Compound	Symmetry	System	Functional	Remark	E − E(most stable mid-terrace site) [eV]
copper	Fm-3m	adsorbed atomic H on the (111) surface, unreconstructed, with the B step (close-packed, with a triangular microfacet), on the vicinal (332) surface with terraces 11.7 Å wide, one H per 7.6 Å of step, with H in the terrace's middle, bonded to 1 Cu of the terrace	DFT (PBEsol)	not checked against measurements; on a coarse k-mesh; may be a saddle	0.67